First-principles data

KTl2SbO6 (space group C2/m) was studied in rev-vdW-DF2, where its volume equals 18.4 Å³/atom. Within hybrid DFT (HSE06), scheelite-type LuAsO4 is found to have a formation energy of -2.44 eV/atom. Within r2SCANh, MnTcBr6 (space group P-31m) is found to have a volume of 31.8 Å³/atom. Ba5Bi2O9Cl2 (space group R32) was studied in DFT (r2SCAN), where its volume equals 22.2 Å³/atom.